Simulation summary

- antifluorite Li2Te in Fm-3m, #225: PBEsol Voigt–Reuss–Hill shear modulus 18.75 GPa, VRH-averaged elastic modulus E 45.83 GPa, c11 48.21 GPa, c12 17.15 GPa, c44 21.26 GPa, largest normal-mode wavenumber at the simulation cell's Brillouin-zone center 399.1 cm^-1